Calculated properties

* m-hafnium dioxide, W$_\text{Hf}$-C$_\text{O}$ associate, charge -2, spin 1, on the O site with 4 Hf at a mean 2.20 Å, about C1 symmetry, nucleus: Hf with 6 O at 2.08 to 2.30 Å and 1 C at 2.10 Å, 3.88 Å from the atom with the most spin: DFT-HSE06 spin-up minus spin-down electron count in the atom's Voronoi cell 0.055 electrons, s-orbital spin population in the atom's PAW sphere 0.001 electrons, PAW-sphere p spin population of the atom 0.002 electrons, d-projected spin magnetization within the atom's PAW sphere 0.049 electrons
* 4H-SiC (space group P63mc), Ti on Si's site next to interstitial C, 4H polytype, charge -1, spin 1/2, on the quasi-cubic site of Si, about Cs symmetry, nucleus: Si with 4 C at 1.85 to 1.90 Å, 2.89 Å from the atom with the most spin, mean of 2 alike: r²SCAN on HSE06 geometries spin-up minus spin-down electron count in the atom's Voronoi cell 0.004 electrons